[transition-state theory on optB88-vdW//r2SCAN+rVV10] O-MoOCl₃*-bearing amorphous SiO₂ surface with 4.1 OH per nm², made by O-H* + MoOCl₄ → O-MoOCl₃* + HCl, H2 adsorbed, 1.45 nm² surface unit cell, gas-phase pressure of 10 Pa (remark: not checked against measurements; one patch of a glass that a learned potential made; the slab has a lower form): log10 θ_eq of the intact molecule at 250 °C, neglecting reactions = -6.7